{"formula": "HfF4(100) with one added HfF4 unit", "case": "reaction Hf(OCH3)2* + F* + CH3OH(g) → Hf(OCH3)3* + HF(g) at the added Hf atom (originally bonded to 6 F), 1.52 nm² cell", "xc": "HSE06-D3(BJ)//r²SCAN+rVV10", "remark": "not checked against measurements", "reaction energy of the ligand's uptake [eV]": 0.00}
{"formula": "α-AlF3(01-12) at its fivefold site", "case": "reaction Al* + PEt3(g) → Al(PEt3)* at a top Al atom (originally bonded to 5 F), 1.92 nm² cell", "xc": "HSE06-D3(BJ)//r²SCAN+rVV10", "remark": "not checked against measurements", "reaction energy of the ligand's uptake [eV]": -2.02}